Calculated properties

| formula | case | theory | remark | surface stress along the 5.06 Å cell edge (tensile positive) [N/m] |
|---|---|---|---|---|
| a free-standing (010) film of 2 cation layers cut from polar orthorhombic (Pca21) Hf0.5Zr0.5O2 | polar axis c, Hf and Zr in alternate planes, with 2 H2O taken up on each face per 27 Å² cell | r2SCAN+rVV10 | not checked against measurements | -1.16 |